r2SCAN gives a (001)-oriented surface of TaW2 (Fmmm, orthorhombic) (13.6 Å film) (remark: doubtful: it includes the strain energy of another functional's geometry) a surface formation energy of 3.51 J/m2.
WC gives a (0001)-oriented surface of corundum-type In2O3 (R-3c, rhombohedral) (9.7 Å film) (remark: doubtful: it includes the strain energy of another functional's geometry) a surface formation energy of 1.18 J/m2.
PET-OMat-S (machine-learned potential) gives a (11-20)-oriented surface of ordered PbSe0.5Te0.5 (R-3m, rhombohedral) (6.8 Å film) a surface formation energy of 0.45 J/m2.
PET-OMat-S (machine-learned potential) predicts that the (010) surface of Fe3Ni (Cmmm) (7.8 Å film) has a surface formation energy of 2.35 J/m2.
r2SCAN gives the (001) surface of TiMo2Si6 (C222) (13.0 Å film) a surface formation energy of 2.17 J/m2.
PBE predicts that a (110)-oriented surface of CdCu2 (I4/mmm, tetragonal) (8.7 Å film) has a surface formation energy of 0.96 J/m2.
revPBE predicts that a (010)-oriented surface of yellow-phase CsI3Pb (4.8 Å film) (remark: doubtful: it includes the strain energy of another functional's geometry) has a surface formation energy of 0.04 J/m2.
PBEsol gives a (110)-oriented surface of NaCl-type BaSe (6.9 Å film) a surface formation energy of 0.72 J/m2.